Calculations on the transition state of the gas-phase protolysis Ni(acac)2 + HI → Ni(acac)I + Hacac (triplet path; Hacac: acetylacetone (enol), acac: acetylacetonate) with ωB97X-V yield a H-O distance (forming bond) of 1.22 Å and a H-O Mayer bond order (forming bond) of 0.39.
Calculations on the TS of the protolysis Ta(CH3O)4(NH2)(g) + NH3(g) → Ta(CH3O)3(NH2)2(g) + CH3OH(g) (on the singlet potential energy surface) with ωB97X-D3(BJ) yield a H-O distance (forming bond) of 1.16 Å and a H-O Mayer bond order (forming bond) of 0.54.
Calculations on the gas-phase silylation MoO2(acac)2 + SiH2Cl2 → MoO2(SiHCl2)(acac) + Hacac (Hacac: acetylacetone (enol), acac: acetylacetonate) with ωB97X-D3(BJ) yield a H-O distance (new bond in the second product) of 1.01 Å and a H-O Mayer bond order (new bond in the second product) of 0.86.
Calculations on the reactant complex of the gas-phase protolysis Cu(hfac)(cod) + HCl → Cu(cod)Cl + Hhfac (singlet; Hhfac: hexafluoroacetylacetone (enol), cod: 1,5-cyclooctadiene, hfac: hexafluoroacetylacetonate) with ωB97X-D3(BJ) yield a H-O distance (bond that the reaction forms) of 1.83 Å and a H-O Mayer bond order (bond that the reaction forms) of 0.04.